Simulation summary

- Si vacancy near the interface of SiO2 on Si(001) under 1.5% biaxial tension, depth 2.1 Å in Si (interface 1), site coordinated by 4 Si: HISS (remark: one site in one model; shallow levels aren't counted; the defect moves or rebonds away from this site; includes a wider rearrangement of the stack) preferred charge state for a Fermi level at the Si valence-band edge 2 e, stable charge state at the Si CBM 0.00 e
- interstitial O near the interface of HfO2/SiO2 on Si(001), defect 1.1 Å deep in amorphous SiO2 from its interface (no. 1) with the top surface of (001)-oriented Si, bonding to 2 Si at net charge 0 and 2 Si at -2: TASK (remark: one site in one model; shallow levels aren't counted; the defect moves or rebonds away from this site; its depth differs with its charge) preferred charge state for a Fermi level at the Si valence-band edge 0.00 e, stable charge state at the Si CBM -2 e